Calculated properties

At the PBEsol level, Ti3In3Al2 (P-62m, no. 189) shows a volume of 18.1 Å³ per atom.
According to PBEsol, Au3In2Sb (Cmcm, no. 63) has a volume of 22.3 Å³ per atom.
According to MACE-MPA-0 (machine-learned potential), Hf3O (P6322, no. 182) has a volume of 17.2 Å³ per atom.
At the PET-OMat-S (machine-learned potential) level, Sc3BiC (R-3m, no. 166) shows a volume of 19.2 Å³ per atom.